Calculated properties

When Pt7 Sn3 [C2/m, no. 12] is calculated with GGA-PBEsol, the minimum interatomic distance is 2.713 angstrom.
When a neutral vacancy on the niobium sublattice (VNb) in C6 Nb1 Si3 Ti2 [P3m1, no. 156] (supercell size: 48 atoms) is calculated with AM05, the density of states within about 0.4 eV of the Fermi energy is 0.167 states/eV per atom.